Simulation summary

GGA-PBEsol predicts that charge-compensated Ba-doped tetragonal HfO₂ (P42/nmc) with Ba on 6.25% of cation sites and vacancies on 3.12% of O sites (clamped to the polar phase's (111) plane at +2% biaxial strain, in its own lowest orientation, one quasi-random Hf30Ba2O62 cell) (remark: not checked against measurements; the tetragonal cell is distorted, and is tetragonal only on average) has a shortest lattice parameter of the pseudocubic cell of 5.127 angstrom, a bpc (apc ≤ bpc ≤ cpc) of 5.132 angstrom and a long-axis lattice parameter of the pseudocubic cell of 5.260 angstrom. transition-state theory on r2SCAN+rVV10 gives the reaction Zn(C2H5)2(g) + H* → ZnC2H5* + C2H6(g) (exchange with a surface group; the molecule's C atom bonds to the surface group's H atom, and the rest of the molecule stays on the surface) at a surface N adatom on H-terminated GaN(0001)-(2×2) with N adatoms (1.05 nm² cell) (remark: not checked against measurements; a lower path may exist) a common logarithm of the barrier-crossing frequency per free site, in s⁻¹, from the gas at 1 Torr and 700 °C of -1.9, a common logarithm of the barrier-crossing frequency per free site, in s⁻¹, from the gas at 1 Torr and 900 °C of -1.2, a common logarithm of the barrier-crossing frequency per free site, in s⁻¹, from the gas at 1 Torr and 1100 °C of -0.7, a log10 of the rate constant in s⁻¹ from the adsorbed state at 700 °C of 6.2, a log10 of the rate constant in s⁻¹ from the adsorbed state at 900 °C of 7.4 and a log10 of the rate constant in s⁻¹ from the adsorbed state at 1100 °C of 8.3.